Computed values

Crystal	Symmetry	observed	Theory	Calculated band gap with SOC [eV]
Sn2AsSe	No. 141	-	hybrid DFT (HSE06)	0.00
Zn4PtRh2	No. 139	-	DFT (r2SCAN)	0.00
Sc4Ta2Ga3N3	C2/c	-	DFT (r2SCAN)	0.00
CuTeSe	No. 62	CuTeSe (phase not stated): band gap = 0 eV (a metal, no gap)	hybrid DFT (HSE06)	0.00
SrAcGa3	Cmcm	-	DFT (r2SCAN)	0.00
Mg14SiBi	No. 187	-	DFT (r2SCAN)	0.00
Sc4GeTeSe2	P2/m	-	hybrid DFT (HSE06)	0.00
Al9Co3U2	No. 63	-	DFT (r2SCAN)	0.00
MnCr3Ta2	No. 166	-	DFT (r2SCAN)	0.00
InAu3Ag4Ba2	No. 115	-	DFT (r2SCAN)	0.00
Pu2CePN5	No. 140	-	DFT (r2SCAN)	0.00
AgPt2Ca8	No. 8	-	DFT (r2SCAN)	0.00
Pb2MgLi	No. 123	-	DFT (r2SCAN)	0.00
ZrIrIn2	Cmcm	-	DFT (r2SCAN)	0.00
PdTa2Se7	No. 12	-	r2SCAN+rVV10	0.00
BiTi3	No. 63	BiTi3 (phase not stated): band gap = 0 eV (a metal, no gap)	DFT (r2SCAN)	0.00
SnAgTi2	No. 123	-	DFT (r2SCAN)	0.00
Sn3Ca2	No. 127	-	DFT (r2SCAN)	0.00
La3Au2Zn9	Immm	-	DFT (r2SCAN)	0.00
GaAuSr2N	No. 11	-	DFT (r2SCAN)	0.00
URu2Zn	P4/mmm	-	DFT (r2SCAN)	0.00
RuThAsN	No. 129	-	hybrid DFT (HSE06)	0.00
CrPdPt6	P4/mmm	-	DFT (r2SCAN)	0.00
BiInMg3	No. 2	-	r2SCAN+rVV10	0.00
AuPd5V2	No. 55	-	DFT (r2SCAN)	0.00
SnPtLaH2	No. 194	-	DFT (r2SCAN)	0.00
Mn2TeSe2	No. 71	-	DFT (r2SCAN)	0.00
Sn3Pt2PdLaCa2	No. 38	-	DFT (r2SCAN)	0.00
RuCoTa	No. 194	-	DFT (r2SCAN)	0.00
Y2Te5	Cmcm	-	r2SCAN+rVV10	0.00
Mn3Ta3N	No. 109	-	DFT (r2SCAN)	0.00
SbAs3	No. 59	-	hybrid DFT (HSE06)	0.00